Compound & Method & Result \\
\hline
film of Ti(0001) on InP(110) & r²SCAN+rVV10 & shortest distance across 2.36 Å; interface dipole 0.237 eV \\
film of LaTaO₄(100) on KMgF₃(110) & r²SCAN+rVV10 & work of separation 0.939 J/m²; shortest distance across 2.41 Å; interface dipole -0.0260 eV \\
P63/mmc MoSe2(0001) on Fm-3m Na2O(111) & r²SCAN+rVV10 & work of separation 0.340 J/m²; shortest distance across 3.04 Å; interface dipole 1.26 eV \\
film of BaTiSi₃O₉(0001) on WSe₂(0001) & r²SCAN+rVV10 & shortest distance across 3.16 Å; interface dipole 0.303 eV \\
V-terminated V₂AlC(0001)–Cu(001) interface & r²SCAN+rVV10 & work of separation 4.46 J/m²; work of adhesion (at most twice the metal's surface energy) 4.04 J/m²; contact angle 0 degrees; spacing 2.08 Å \\
film of Cs₂PtCl₆(111) on RbDyO₂(0001) & r²SCAN+rVV10 & work of separation 0.460 J/m²; shortest distance across 3.31 Å; interface dipole 3.10 eV \\
film of Al(100) on Cu₂HgSiTe₄(001) & r²SCAN+rVV10 & shortest distance across 2.51 Å; interface dipole 0.0226 eV \\
film of LaRh(001) on Ba₂ZrO₄(001) & r²SCAN+rVV10 & shortest distance across 2.18 Å; interface dipole 2.19 eV \\